Calculated properties

dissociation of adsorbed SiH2OC(CH3)(CHC(CH3)(O)) into acac* and SiH2* on Ir(100) (acac: acetylacetonate) was studied in harmonic transition-state theory on r2SCAN+rVV10//rev-vdW-DF2 (remark: the same calculation in rev-vdW-DF2 missed its lab check on barriers; the saddle is mainly another motion than the bond's breaking; further bonds break past the saddle), where its log10(k1/s⁻¹), forward step, T = 200 °C equals 11.0, its log10(k1/s⁻¹), forward step, T = 300 °C equals 11.3, its log10(k1/s⁻¹), forward step, T = 400 °C equals 11.6 and its base-10 logarithm of the per-site reverse rate constant in s⁻¹ at 300 °C and unit coverages equals 10.3.
the reaction MoO2Br2* + H* → MoO2Br* + HBr* on Si-terminated tetragonal MoSi2(112) precovered with 7.3 H per nm² (1.24 nm² cell) was studied in harmonic transition-state theory on rev-vdW-DF2 (remark: this method missed its lab check on clean surfaces' barriers; the surface itself rearranges; the layer rearranges into a higher form than its reference, and a lower one may exist; may be too fast, as any rise to the separated fragments isn't counted), where its lg(kf/s⁻¹) at 200 °C, site-normalised, unit coverages equals -0.4, its lg(kf/s⁻¹) at 300 °C, site-normalised, unit coverages equals 2.2 and its lg(kf/s⁻¹) at 400 °C, site-normalised, unit coverages equals 4.0.
the reaction HI* + Cl* → HCl* + I* on Ru(0001) precovered with 5.9 Cl per nm² (1.02 nm² cell) was studied in harmonic transition-state theory on optB88-vdW//rev-vdW-DF2 (remark: the same calculation in rev-vdW-DF2 missed its lab check on clean surfaces' barriers; the barrier may be too low, as DFT didn't follow the whole path; DFT didn't follow the whole path), where its lg(kf/s⁻¹) at 200 °C, site-normalised, unit coverages equals 5.4, its lg(kf/s⁻¹) at 300 °C, site-normalised, unit coverages equals 6.6, its lg(kf/s⁻¹) at 400 °C, site-normalised, unit coverages equals 7.4 and its base-10 logarithm of the per-site reverse rate constant in s⁻¹ at 300 °C and unit coverages equals 2.9.
Within harmonic transition-state theory on optB88-vdW//rev-vdW-DF2, Zr(CH3)Br3_ads + H_ads → ZrBr3_ads + CH4_ads on the Al-terminated D023-ZrAl3(110) surface (remark: the same calculation in rev-vdW-DF2 missed its lab check on barriers) is found to have a lg(kf/s⁻¹) at 200 °C, site-normalised, unit coverages of 2.6, a lg(kf/s⁻¹) at 300 °C, site-normalised, unit coverages of 4.5, a lg(kf/s⁻¹) at 400 °C, site-normalised, unit coverages of 5.8 and a base-10 logarithm of the per-site reverse rate constant in s⁻¹ at 300 °C and unit coverages of 4.5.
Within harmonic transition-state theory on r2SCAN+rVV10//rev-vdW-DF2, SiH2Cl2(ads) → SiH2Cl(ads) + Cl(ads) on NbSi2(10-12) (Si termination, Nb precoverage 16.9 nm⁻²) (1.53 nm² cell) (remark: the same calculation in rev-vdW-DF2 missed its lab check on clean surfaces' barriers; the surface itself rearranges; an adsorbed state may be short-lived; it may split as it lands; the layer has a lower arrangement that the search missed; the layer is metastable; further bonds break past the saddle) is found to have a log10(k1/s⁻¹), forward step, T = 200 °C of 12.4, a log10(k1/s⁻¹), forward step, T = 300 °C of 12.4 and a log10(k1/s⁻¹), forward step, T = 400 °C of 12.4.
the reaction Al(CH3CH(CH2)CH3)2Cl* → Al(CH3CH(CH2)CH3)2* + Cl* on Al/Cu-terminated η2-CuAl(001) (axes b < c < a) was studied in harmonic transition-state theory on r2SCAN+rVV10//rev-vdW-DF2 (remark: the same calculation in rev-vdW-DF2 missed its lab check on barriers), where its log10(k1/s⁻¹), forward step, T = 200 °C equals 6.8, its log10(k1/s⁻¹), forward step, T = 300 °C equals 7.9, its log10(k1/s⁻¹), forward step, T = 400 °C equals 8.7, its base-10 logarithm of the per-site reverse rate constant in s⁻¹ at 300 °C and unit coverages equals 9.6 and its log10 of the probability of reaction per surface impingement from the gas at 300 °C equals 0.0.
Within harmonic transition-state theory on r2SCAN+rVV10//rev-vdW-DF2, the reaction Hf(CH3O)(MeCp)2* → Hf(MeCp)2* + CH3O* on Hf/N-terminated HfN(100) (remark: the same calculation in rev-vdW-DF2 missed its lab check on barriers) is found to have a log10(k1/s⁻¹), forward step, T = 200 °C of 2.2, a log10(k1/s⁻¹), forward step, T = 300 °C of 4.1, a log10(k1/s⁻¹), forward step, T = 400 °C of 5.5 and a base-10 logarithm of the per-site reverse rate constant in s⁻¹ at 300 °C and unit coverages of 4.4.
Within harmonic transition-state theory on optB88-vdW//rev-vdW-DF2, Mo(C6H6)2* → Mo(C6H6)* + C6H6* on Mo(321) precovered with 10.8 H atoms/nm² (1.67 nm² cell) (remark: the same calculation in rev-vdW-DF2 missed its lab check on clean surfaces' barriers; an adsorbate's ring lies on the surface, and has nearly left its metal; no saddle, and the path may rise further; may be too fast, as any rise to the separated fragments isn't counted) is found to have a log10(k1/s⁻¹), forward step, T = 200 °C of 9.1, a log10(k1/s⁻¹), forward step, T = 300 °C of 9.8 and a log10(k1/s⁻¹), forward step, T = 400 °C of 10.3.
the decomposition of Co(CH2CHCH2)(CO)3* to Co(CO)3* + CH2CHCH2* on Cl-covered Co/Si-terminated CoSi(100) at 6.4 Cl/nm² (1.56 nm² cell) was studied in harmonic transition-state theory on r2SCAN+rVV10//rev-vdW-DF2 (remark: the same calculation in rev-vdW-DF2 missed its lab check on clean surfaces' barriers; the surface itself rearranges; the energy of spin polarization is rev-vdW-DF2's; the layer rearranges into a higher form than its reference, and a lower one may exist; only an estimate, as no saddle converged; the slab's lower magnetic state isn't used; may be too fast, as any rise to the separated fragments isn't counted), where its log10(k1/s⁻¹), forward step, T = 200 °C equals -5.6, its log10(k1/s⁻¹), forward step, T = 300 °C equals -2.2, its log10(k1/s⁻¹), forward step, T = 400 °C equals 0.3 and its common logarithm of the reaction probability per surface collision from the gas phase at 300 °C, layer blocking not included equals -16.3.
Within harmonic transition-state theory on optB88-vdW//rev-vdW-DF2, the Al(C2H5)3* + RuCl2(CO)3* → Al(C2H5)3Cl* + RuCl(CO)3* step on the (110) surface of RuAl with mixed Al/Ru termination (remark: the same calculation in rev-vdW-DF2 missed its lab check on barriers; the barrier may be too low, as DFT didn't follow the whole path) is found to have a lg(kf/s⁻¹) at 200 °C, site-normalised, unit coverages of 2.5, a lg(kf/s⁻¹) at 300 °C, site-normalised, unit coverages of 4.3 and a lg(kf/s⁻¹) at 400 °C, site-normalised, unit coverages of 5.5.
the reaction Rh(EtCp)(cod)* + H* → Rh(cod)* + EtCpH* on Rh(211) (EtCpH: 1-ethylcyclopentadiene, cod: 1,5-cyclooctadiene) was studied in harmonic transition-state theory on RPBE//rev-vdW-DF2 (remark: an adsorbate's ring lies on the surface, and has nearly left its metal; the saddle is only one stage's, and another may be higher; a lower path, on which other bonds change too, may exist; the barrier may be far too high, as the path may not begin at the reactant's lowest pose; DFT didn't follow the whole path), where its lg(kf/s⁻¹) at 200 °C, site-normalised, unit coverages equals 1.9, its lg(kf/s⁻¹) at 300 °C, site-normalised, unit coverages equals 3.8 and its lg(kf/s⁻¹) at 400 °C, site-normalised, unit coverages equals 5.2.
the reaction Cu(dmap)2* → Cu(CH3N(CH3)CH2CH(CH2)O)(dmap)* + H* on Al-terminated θ-CuAl2(001) precovered with 3.8 CH3 per nm² (1.83 nm² cell, dmap: 1-dimethylamino-2-propoxide) was studied in harmonic transition-state theory on rev-vdW-DF2 (remark: this method missed its lab check on clean surfaces' barriers; the surface itself rearranges; the layer rearranges into a higher form than its reference, and a lower one may exist; a pose with a barely broken bond is lower; an adsorbed state may be short-lived; the search may have missed a lower arrangement of the layer; may be too fast, as any rise to the separated fragments isn't counted), where its log10(k1/s⁻¹), forward step, T = 200 °C equals -1.3, its log10(k1/s⁻¹), forward step, T = 300 °C equals 1.2 and its log10(k1/s⁻¹), forward step, T = 400 °C equals 2.9.
Within harmonic transition-state theory on rev-vdW-DF2, the reaction AlH(N(CH3)2)2* → AlH(N(CH3)2)* + N(CH3)2* on Al-terminated Ni2Al3(10-11) (remark: this method missed its lab check on barriers) is found to have a log10(k1/s⁻¹), forward step, T = 200 °C of 6.1, a log10(k1/s⁻¹), forward step, T = 300 °C of 7.4, a log10(k1/s⁻¹), forward step, T = 400 °C of 8.3, a base-10 logarithm of the per-site reverse rate constant in s⁻¹ at 300 °C and unit coverages of 7.9 and a log10 of the probability of reaction per surface impingement from the gas at 300 °C of 0.0.
the reaction HfCp2* + H* → Hf(Cp)* + CpH* on Si-terminated HfSi(210) (axes b < c < a) was studied in harmonic transition-state theory on r2SCAN+rVV10//rev-vdW-DF2 (remark: the same calculation in rev-vdW-DF2 missed its lab check on barriers; the saddle is only one stage's, and another may be higher; a lower path, on which other bonds change too, may exist; DFT didn't follow the whole path), where its lg(kf/s⁻¹) at 200 °C, site-normalised, unit coverages equals -2.6, its lg(kf/s⁻¹) at 300 °C, site-normalised, unit coverages equals 0.3, its lg(kf/s⁻¹) at 400 °C, site-normalised, unit coverages equals 2.3 and its base-10 logarithm of the per-site reverse rate constant in s⁻¹ at 300 °C and unit coverages equals 5.5.
the Al(CH3)2* + RhCl3* → Al(CH3)2Cl* + RhCl2* step on the (110) surface of RhAl with mixed Al/Rh termination was studied in harmonic transition-state theory on r2SCAN+rVV10//rev-vdW-DF2 (remark: the same calculation in rev-vdW-DF2 missed its lab check on barriers; close to its periodic image, so may depend on the cell's size; no saddle, as the path falls straight to the products), where its lg(kf/s⁻¹) at 200 °C, site-normalised, unit coverages equals 11.1, its lg(kf/s⁻¹) at 300 °C, site-normalised, unit coverages equals 11.2, its lg(kf/s⁻¹) at 400 °C, site-normalised, unit coverages equals 11.3 and its base-10 logarithm of the per-site reverse rate constant in s⁻¹ at 300 °C and unit coverages equals 4.4.
Si2H6* dissociating into SiH3SiH2* and H* on Ru/Si-terminated RuSi (CsCl type) (110) precovered with 2.1 trimethylenemethane per square nanometre (0.97 nm² cell, tmm: trimethylenemethane) was studied in harmonic transition-state theory on r2SCAN+rVV10//rev-vdW-DF2 (remark: the same calculation in rev-vdW-DF2 missed its lab check on clean surfaces' barriers; an adsorbate has partly split; it may split as it lands), where its log10(k1/s⁻¹), forward step, T = 200 °C equals 7.4, its log10(k1/s⁻¹), forward step, T = 300 °C equals 8.5 and its log10(k1/s⁻¹), forward step, T = 400 °C equals 9.2.